Computed values

Formula	Space group	Case	Functional	Remark	Result
chalcopyrite CuAlSe2	I-42d	palladium incorporated on the copper sublattice, 1 in 16	RS-DDH	-	net spin magnetization integrated over the cell 1 μ_B; max. atomic spin moment m_s 0.577 μ_B
thortveitite-type Sc2Ge2O7	-	iridium incorporated on the germanium sublattice, 1 in 6	r2SCAN	-	energy of substitution 5.44 eV
Co5Cu2	Immm	(100)-oriented surface, 6.2 Å film	r2SCAN	-	vacuum work function 4.38 eV
Ir6NiGa5	-	(001) film, about 13 Å thick ({110} on the underlying cubic axes)	HSE06	-	DOS near E_F (about ±0.2 eV) 0.233 states/eV per atom; spin polarisation of the electronic states near the Fermi level 11.95 %; max. atomic spin moment m_s 1.285 μ_B
SrMg2F6	P-31m	(11-20)-oriented surface, 7.9 Å film	HSEsol	-	calculated electronic band gap 8.12 eV
BaSbAs2	C2/m	lead incorporated on the antimony sublattice, 1 in 8	mTASK	-	DOS near E_F (about ±0.4 eV) 0.152 states/eV per atom
Mg2Sc2Ir4B	I4/mmm	(101) surface, 14.0 Å film	HSE12s	doubtful: it includes the strain energy of another functional's geometry	surface energy σ 1.72 J m⁻²
ZrTiTeSe2S	P2/m	-	r²SCAN+D3(BJ)	-	formation energy per atom -1.36 eV per atom
Pd5Ag2Au	Cmmm	-	EAM (force field)	-	bulk modulus K 168 GPa
Co2Pt3Cu	P4/mmm	-	PBEsol+SOC	-	DOS near E_F (about ±0.2 eV) 0.937 states/eV per atom; max. atomic spin moment m_s 1.900 μ_B; largest single-atom μ_orb (magnitude) 0.087 μ_B
Sc2ZrAlC	P4/mmm	-	PBEsol	-	DOS near E_F (about ±0.4 eV) 0.407 states/eV per atom; Hill shear modulus 93.91 GPa; Hill-averaged Young's modulus 223.3 GPa; elastic tensor component C11 255.5 GPa; elastic tensor component C12 42.83 GPa; elastic tensor component C13 45.49 GPa
HfTeH2	R3m	(11-20)-oriented surface, 8.9 Å film	LDA	doubtful: it includes the strain energy of another functional's geometry	surface energy σ 0.95 J m⁻²
TiRhPtPd	P-1	-	SCAN+rVV10	-	calculated electronic band gap 0.00 eV
Ga4Al3P2As5	R3m	iron incorporated on the gallium sublattice (site 3 of 4), 1 in 12	r²SCAN+rVV10	-	calculated energy of the lowest unoccupied state relative to the highest occupied state 0.090 eV
Sc2TiVO6	R3	-	AM05	not the ground state	max. atomic spin moment m_s 2.219 μ_B
ZrSn2S2Se4	C2/m	sheet, 2 layers	r²SCAN+D3(BJ)	-	valence band maximum below the vacuum level 6.23 eV
Ti2CrCN2	I4mm	-	PBEsol+DMFT	not the ground state	largest screened d-shell local moment in the paramagnetic phase 2.404 μ_B; largest instantaneous d-shell magnetic moment 2.807 μ_B
RbKNa2Se2	P4mm	-	PBEsol	-	calculated electronic band gap 1.97 eV
CrPS4	C2/m	sheet, 2 layers	rev-vdW-DF2	-	electron affinity (EA) 5.25 eV
Mn3B2	P4/mbm	(101)-oriented surface, 6.4 Å film	AM05	doubtful: it includes the strain energy of another functional's geometry	surface energy σ 3.72 J m⁻²
MgZn3Se2TeS	Cm	-	PBEsol+D3	-	electron band mass 0.14 m_0
BaCo2Si2	-	(101) film, about 11 Å thick (on the ordered crystal's own axes), with Pb for the outermost Si	r2SCAN	-	calculated electronic band gap 0.00 eV
FePt3Ga	C2/c	(100)-oriented surface, 6.5 Å film	HSE06	-	vacuum work function 4.91 eV
TaAl6	-	(101) film, about 8 Å thick ({771} on the underlying cubic axes), with Ga for the outermost Al	HSE06	-	calculated electronic band gap 0.00 eV